Relaxed structures from a DFT study of C on Hf's site near the interface of monoclinic HfO2(001) on amorphous SiO2

They can include metastable forms and reference structures, such as a clean host or a free molecule. Learned potentials proposed many of the starting structures, and made any amorphous part.

A periodic cell (CHf99O356Si78), relaxed in HSE06:
534
Lattice="11.5873 11.5557 0 -11.3424 11.5557 0 0 0 26.6217" pbc="T T T"
O -0.936 1.834 0.113
O 0.544 4.052 0.115
O 1.128 6.671 0.115
O 2.947 8.712 0.134
O 7.909 8.786 0.069
O -3.524 8.857 0.131
O -7.974 11.322 0.092
O 3.478 11.358 0.093
O -0.84 13.387 0.11
O 0.657 15.646 0.055
O 2.992 20.211 0.089
O 1.298 18.303 0.212
O -4.991 15.641 0.256
O 6.298 15.726 0.317
C 4.422 6.056 0.364
O 0.615 9.237 0.522
O -8.528 13.852 0.509
O 2.924 13.883 0.516
O -1.677 16.882 0.474
O 0.707 20.877 0.535
O -1.803 5.282 0.555
O 5.395 6.81 0.622
Hf -5.744 11.355 0.644
O -3.87 11.816 0.607
O -5.987 7.045 0.737
Hf 5.632 11.389 0.727
O 7.554 11.768 0.691
Hf 3.698 18.36 0.93
Hf -1.402 8.986 0.97
Hf -1.361 20.58 0.963
O 4.02 5.141 1.145
Hf 0.921 13.777 1.226
Hf 0.804 2.235 1.257
Hf -3.683 4.495 1.255
Hf -6.472 14.705 1.334
Hf -3.448 16.006 1.272
Hf -2.191 12.308 1.404
Hf 9.232 12.345 1.408
Hf 4.864 14.771 1.386
Hf 2.428 10.046 1.544
Hf 0.235 5.625 1.588
Hf 6.797 7.942 1.65
Hf -9.053 10.105 1.561
Hf 0.267 17.147 1.58
Hf -4.618 7.994 1.69
O 5.841 9.64 1.849
O -10.14 11.868 1.786
O 1.329 11.879 1.778
O 8.437 14.238 1.815
O 3.753 16.491 1.764
O -5.613 9.734 1.886
O -2.976 14.206 1.855
O -0.782 7.344 2.029
O -0.738 18.916 1.993
O -5.862 13.002 2.337
O -1.342 10.683 2.412
O 10.116 10.67 2.401
O 5.627 13.052 2.372
O -3.614 17.708 2.428
O -3.713 6.172 2.47
O 1.034 15.34 2.544
O 0.962 3.753 2.59
O -8.18 8.369 2.565
O -0.644 1.745 2.748
O 3.219 8.529 2.74
O -2.821 8.648 2.732
O 8.532 8.647 2.672
O 3.969 11.023 2.707
O -0.514 13.302 2.739
O -7.612 10.992 2.792
O -5.014 15.546 2.797
O 6.44 15.594 2.834
O 1.783 17.832 2.832
O 1.706 6.191 2.922
O -7.746 14.568 3.094
O -1.119 5.106 3.236
O 3.671 14.421 3.222
O -1.058 16.654 3.183
O 1.157 9.731 3.26
O -3.21 12.089 3.278
O 8.289 12.127 3.306
O 1.382 21.308 3.285
O 5.856 7.541 3.422
O -5.584 7.588 3.487
Hf 0.351 11.544 3.641
Hf -1.941 6.953 3.717
Hf 4.805 9.331 3.728
Hf -6.629 9.372 3.747
Hf -11.133 11.56 3.66
Hf -4.162 13.828 3.697
Hf 7.257 13.851 3.686
Hf 2.752 16.183 3.691
Hf -1.859 18.519 3.693
Hf 2.524 4.611 3.87
Hf 4.103 12.615 4.016
Hf -7.383 12.688 3.976
Hf 1.796 7.953 4.125
Hf -2.785 10.286 4.103
Hf 8.649 10.297 4.093
Hf 1.893 19.491 4.132
Hf -0.641 3.36 4.162
Hf -5.143 5.702 4.177
Hf -0.469 14.903 4.15
Hf -5.053 17.223 4.163
O 6.657 10.027 4.447
O 2.075 12.336 4.41
O -9.406 12.419 4.374
O -2.617 3.047 4.517
O 4.304 5.373 4.47
O -4.808 10.024 4.46
O -2.475 14.583 4.519
O 4.448 16.953 4.486
O -0.125 19.113 4.55
O -0.232 7.543 4.594
O 10.54 10.553 5.042
O -5.507 12.89 5.008
O 5.986 12.866 5.036
O -3.245 5.934 5.126
O -0.924 10.566 5.061
O 1.435 15.203 5.097
O -3.137 17.485 5.089
O 1.264 3.646 5.16
O 3.671 8.219 5.22
O -7.818 8.267 5.156
O -0.303 1.458 5.349
O 4.363 10.715 5.331
O -7.092 10.752 5.339
O -0.178 13.037 5.339
O -2.394 19.938 5.346
O -2.503 8.389 5.386
O -4.731 15.337 5.377
O 6.722 15.335 5.391
O 2.195 17.644 5.413
O 2.072 6.055 5.487
O -7.766 13.699 5.824
O 1.374 8.988 5.912
O -3.191 11.324 5.913
O 8.278 11.285 5.925
O 3.723 13.61 5.899
O -0.843 15.962 5.934
O 1.483 20.529 5.917
O -0.981 4.387 5.978
O 5.958 6.591 6.026
O -5.504 6.603 6.053
Hf 1.589 1.742 6.294
Hf -0.6 8.626 6.342
Hf -5.185 10.967 6.283
Hf 6.274 10.958 6.278
Hf 1.726 13.29 6.279
Hf -2.854 15.619 6.339
Hf -0.493 20.179 6.329
Hf -2.994 4.063 6.358
Hf 3.937 6.373 6.401
Hf 4.058 17.916 6.375
Hf -8.352 9.662 6.735
Hf -1.435 11.981 6.705
Hf 10.019 11.972 6.712
Hf -6.029 14.321 6.706
Hf 5.439 14.307 6.718
Hf 0.744 5.076 6.843
Hf -3.759 7.357 6.796
Hf 3.113 9.652 6.755
Hf 0.899 16.625 6.78
Hf -3.647 18.907 6.775
O 2.144 11.448 7.048
O -9.318 11.459 7.027
O -4.749 9.134 7.102
O 6.708 9.119 7.096
O -2.364 13.805 7.133
O 9.086 13.789 7.133
O 4.492 16.094 7.144
O 4.381 4.543 7.16
O -0.027 18.417 7.226
O -0.145 6.873 7.273
O -0.587 10.285 7.649
O -5.143 12.617 7.64
O -0.463 21.833 7.638
O 1.64 3.353 7.732
O 6.328 12.602 7.655
O 1.773 14.913 7.707
O -2.896 5.66 7.783
O -7.464 7.965 7.762
O 4 7.954 7.799
O -2.772 17.218 7.753
O -6.681 10.524 7.924
O 4.788 10.516 7.928
O 0.228 12.845 7.949
O 0.102 1.287 7.954
O -2.114 8.198 8.044
O -4.323 15.185 7.985
O 7.144 15.182 8
O 2.573 17.475 8.035
O -1.992 19.752 8.017
O 2.451 5.91 8.076
O 2.003 9.297 8.512
O -2.523 11.641 8.508
O 8.949 11.636 8.519
O -7.092 13.972 8.505
O 4.401 13.988 8.538
O 2.135 20.865 8.498
O -0.321 4.713 8.65
O -0.191 16.263 8.604
O -4.8 7.04 8.684
O 6.66 7.031 8.666
Hf -5.796 8.811 8.936
Hf 5.67 8.806 8.942
Hf -10.378 11.113 8.872
Hf 1.089 11.114 8.875
Hf -3.431 13.432 8.893
Hf 8.032 13.427 8.903
Hf 3.325 4.206 8.985
Hf 3.445 15.765 8.969
Hf -1.242 6.529 9.093
Hf -1.11 18.069 9.054
Hf -6.644 12.154 9.277
Hf 4.826 12.153 9.283
Hf 0.157 2.889 9.388
Hf -4.367 5.21 9.441
Hf -2.087 9.843 9.356
Hf 9.378 9.829 9.354
Hf 0.282 14.45 9.366
Hf -4.245 16.763 9.429
Hf 2.613 19.114 9.444
Hf 2.49 7.555 9.473
O -4.074 9.541 9.728
O 7.394 9.533 9.729
O -8.639 11.814 9.664
O 2.831 11.809 9.668
O -1.831 2.438 9.876
O 0.527 7.1 9.947
O -1.705 13.992 9.865
O -6.246 16.441 9.87
O 5.216 16.45 9.862
O 0.65 18.663 9.911
O -0.21 10.137 10.206
O -4.761 12.404 10.242
O -0.086 21.693 10.195
O 2.019 3.183 10.318
O 6.709 12.399 10.253
O 2.142 14.737 10.3
O -2.508 5.385 10.415
O -7.042 7.741 10.386
O 4.43 7.739 10.404
O -2.38 16.93 10.379
O 0.466 0.994 10.549
O -6.328 10.232 10.508
O 5.14 10.23 10.514
O 0.59 12.55 10.549
O -4.005 14.848 10.523
O 7.459 14.849 10.534
O 2.954 17.159 10.628
O 2.839 5.6 10.655
O -1.772 7.919 10.74
O -1.649 19.47 10.72
O 2.111 8.836 11.12
O -2.497 10.96 11.133
O 8.969 10.95 11.134
O -7.028 13.191 11.054
O 4.441 13.178 11.065
O 2.232 20.392 11.099
O -0.092 15.43 11.242
O -0.213 3.862 11.269
O -4.755 6.123 11.519
Hf -9.021 12.769 11.526
Hf 2.445 12.764 11.524
O -4.622 17.676 11.512
Hf -2.25 3.628 11.595
Hf 4.713 5.924 11.634
Hf -4.403 10.459 11.599
Hf 7.063 10.459 11.602
Hf -2.126 15.183 11.576
Hf 4.829 17.48 11.623
Hf 0.115 8.252 11.726
Hf 0.238 19.804 11.701
Hf -0.71 11.536 11.832
Hf 10.753 11.533 11.829
Hf -5.215 13.759 11.785
Hf 6.25 13.756 11.793
Hf -7.613 9.465 11.892
Hf 3.857 9.467 11.905
Hf 1.554 4.592 12.043
Hf 1.677 16.145 12.02
O -8.44 11.142 12.339
O 3.023 11.141 12.348
Hf -3.058 7.031 12.389
O -3.94 8.762 12.373
O 7.526 8.761 12.378
Hf -2.932 18.588 12.385
O -6.331 15.415 12.49
O 5.13 15.413 12.49
O 1.463 6.875 12.589
O 1.583 18.427 12.564
O -0.46 9.841 12.716
O -0.327 21.39 12.701
O -1.711 13.208 12.794
O 9.755 13.202 12.8
O 2.662 14.445 12.841
O 2.543 2.89 12.854
O -4.143 12.232 12.872
O 7.325 12.227 12.877
O -7.464 7.705 12.992
O 4.011 7.705 13.003
O -3.731 14.631 13.032
O 7.734 14.625 13.042
O -2.118 4.94 13.1
O -6.008 10.508 13.08
O 5.456 10.508 13.088
O -1.994 16.501 13.075
O -0.985 7.068 13.181
O -10.654 12.201 13.151
O 0.804 12.203 13.159
O -0.859 18.626 13.168
O 3.289 5.388 13.281
O 3.405 16.942 13.263
Si -7.342 14.666 13.543
Si 4.115 14.664 13.541
Si 2.723 6.881 13.597
O -6.565 13.156 13.592
O 4.897 13.156 13.598
Si -3.1 13.265 13.639
Si 8.367 13.259 13.645
O 0.593 16.33 13.639
Si 2.835 18.433 13.581
O 0.47 4.779 13.663
Si -0.881 5.581 13.945
Si -0.755 17.135 13.923
Si -6.311 11.609 14.228
Si 5.15 11.611 14.235
O 1.6 9.819 14.271
O 1.721 21.365 14.261
O -3.402 6.932 14.367
O -3.27 18.476 14.366
Si -10.647 11.266 14.459
Si 0.817 11.275 14.473
O 2.319 7.406 15.074
O -0.679 11.004 15.086
O 10.778 11 15.054
O -7.548 11.054 15.062
O 3.922 11.054 15.079
O -7.428 15.079 15.056
O 4.008 15.07 15.055
O 2.424 18.949 15.059
O -3.154 13.241 15.262
O 8.316 13.239 15.268
O -5.214 11.808 15.384
O 6.255 11.812 15.382
O -1.05 5.389 15.547
Si 1.62 8.795 15.539
O -0.926 16.93 15.523
Si 1.737 20.342 15.53
O -2.495 9.089 15.59
O 8.966 9.085 15.575
O -9.841 11.944 15.713
O 1.631 11.962 15.716
Si -3.254 7.651 15.781
Si -3.113 19.194 15.781
O 0.076 8.624 15.953
Si -1.102 9.749 16.033
O 0.194 20.188 15.958
Si -0.987 21.311 16.012
Si -4.454 12.938 16.234
Si 7.007 12.948 16.231
Si -8.571 11.114 16.291
Si 2.895 11.128 16.305
O 6.775 7.837 16.431
O -4.713 7.871 16.416
O 6.114 14.299 16.435
O -5.346 14.288 16.458
Si -6.737 15.135 16.499
Si 4.719 15.138 16.489
O -9.004 9.584 16.669
O 2.451 9.601 16.683
O 4.775 5.151 16.81
O 4.883 16.714 16.779
O -2.482 6.85 16.989
O -2.313 18.41 16.983
Si -1.234 5.836 17.086
Si -1.079 17.376 17.063
O -1.198 10.275 17.54
O 10.247 10.311 17.507
O -7.831 14.518 17.501
O 3.647 14.521 17.515
O 0.097 6.589 17.611
O 4.557 7.719 17.623
O -7.94 11.869 17.556
O 3.526 11.879 17.572
O 0.276 18.097 17.573
O -6.893 7.704 17.677
O -4.121 12.319 17.688
O 7.326 12.338 17.692
Si -5.384 8.312 17.799
Si 6.063 8.326 17.774
O 6.31 9.911 17.847
Si 4.165 6.169 17.917
O -5.149 9.897 17.902
Si 4.323 17.699 17.941
O 2.581 6.022 18.071
O 2.746 17.545 18.146
O -1.449 4.654 18.215
O -1.306 16.189 18.188
Si -8.283 13.238 18.355
Si 3.202 13.247 18.383
O 1.487 1.696 18.681
Si -4.416 11.082 18.721
Si 7.029 11.082 18.701
O 1.632 13.265 18.726
Si 1.181 6.373 18.777
Si 1.319 17.909 18.783
Si -1.382 10.565 19.102
Si 10.061 10.576 19.071
O -4.801 7.679 19.185
O 6.599 7.727 19.197
O 4.889 5.718 19.288
O 5.111 17.202 19.258
O -2.983 10.685 19.38
O 8.463 10.679 19.356
O -0.587 11.916 19.462
O 10.854 11.923 19.451
O 1.435 19.256 19.646
Si -0.748 4.365 19.68
O 0.665 5.157 19.707
O 1.33 7.7 19.664
O -7.384 13.279 19.676
O 4.115 13.286 19.695
Si -0.633 15.908 19.667
O 0.769 16.716 19.723
Si 0.381 1.456 19.843
O -5.49 11.417 19.879
O 5.954 11.382 19.863
Si 0.518 13.009 19.877
O -0.599 20.936 19.928
O -0.445 2.822 19.996
O -0.706 9.379 19.98
O -0.322 14.372 20.017
Si -5.312 6.419 20.056
Si 6.081 6.469 20.06
O -4.072 5.442 20.328
O -4.029 17.027 20.293
Si 0.743 8.903 20.544
O -9.644 10.113 20.453
O 1.835 10.108 20.48
Si 0.844 20.467 20.504
Si 4.955 12.338 20.686
Si -6.527 12.355 20.671
O -1.657 4.858 20.925
O -1.591 16.418 20.869
O -10.15 12.548 21.188
O 1.316 12.535 21.227
O -5.993 6.814 21.481
O 5.434 6.859 21.508
O -7.657 11.546 21.542
O -5.542 13.327 21.49
O 5.975 13.26 21.516
Si -3.045 16.606 21.5
Si -3.123 4.997 21.555
Si -9.261 11.231 21.575
Si 2.218 11.219 21.609
O 3.819 11.541 21.554
O 5.373 15.743 21.993
O -6.185 15.791 22.035
O 0.602 8.456 22.096
O 7.894 15.128 22.14
O -3.638 15.208 22.126
O 0.666 20.043 22.061
Si 6.392 14.544 22.377
Si -5.127 14.6 22.356
Si 5.048 5.747 22.61
Si 5.172 17.247 22.567
O -3.04 17.816 22.603
O -3.152 6.162 22.7
O -9.737 10.612 23.015
O 1.773 10.582 23.049
O 3.677 17.362 23.106
O 3.602 5.92 23.276
Si 0.867 20.907 23.412
Si 0.834 9.288 23.469
O -5.454 5.836 23.856
O -5.286 14.046 23.879
O 6.21 14.02 23.906
O -5.27 17.405 23.851
Si -3.896 18.228 23.928
O -0.566 21.411 23.938
Si -4.045 6.572 24.005
O -0.598 9.777 24.016
O 7.109 8.221 24.2
O -4.296 8.137 24.267
O -1.165 12.226 24.337
O 10.273 12.296 24.347
O -0.056 2.983 24.441
O -0.133 14.548 24.428
O 1.871 16.16 24.367
O -3.117 10.373 24.498
O 8.281 10.447 24.497
O 1.79 4.829 24.576
O 1.444 8.36 24.632
O -7.799 13.006 24.598
O 3.674 13.011 24.593
Si 3.364 16.708 24.563
O 1.445 19.99 24.607
Si 3.32 5.189 24.684
O -0.559 17.088 24.735
O -0.754 5.45 24.782
Si -1.594 10.734 24.822
Si 9.809 10.801 24.798
Si -6.504 13.965 24.901
Si 4.964 13.985 24.913
O 4.317 15.454 24.949
O -7.14 15.449 25.03
Si 0.378 4.378 25.145
Si 0.478 15.905 25.065
Si -0.317 1.617 25.224
Si -0.237 13.169 25.214
O -3.12 17.655 25.22
O -3.31 5.96 25.315
Si -4.14 9.391 25.293
Si 7.264 9.445 25.278
O -5.483 10.187 25.67
O 5.945 10.223 25.726
O -10.185 12.573 25.684
O 1.273 12.669 25.686
Si -1.599 17.807 25.731
O 3.56 17.771 25.703
Si -1.774 6.177 25.802
O 3.814 6.252 25.851
O -1.391 7.7 26.015
Si -8.562 12.643 25.993
Si 2.912 12.675 25.987
O -1.151 19.312 25.984
Si 1.487 19.787 26.203
Si 1.531 8.162 26.254
O -1.455 10.756 26.442
O 9.96 10.771 26.416
O -6.072 13.362 26.354
O 5.359 13.387 26.384
